Li7Mn20O40 (space group Cm) by r²SCANh (remark: the magnetic order is undecided) => total magnetic moment per atom 0.16 μB/atom
Nb4V3Mn11 (space group P-3m1) by r2SCAN meta-GGA => total magnetic moment per atom 0.24 μB/atom